Computed values

| compound | space group | functional | result |
|---|---|---|---|
| CdMg$_3$Se$_6$Sn$_2$ | P4mm, tetragonal | vdW-DF2 | density of states within about 0.4 eV of the Fermi level 0.139 states/eV per atom |
| CuGa$_2$Mg$_6$ | P$\bar{6}$2m, hexagonal | hybrid DFT (HSE06) | bulk modulus 50 GPa |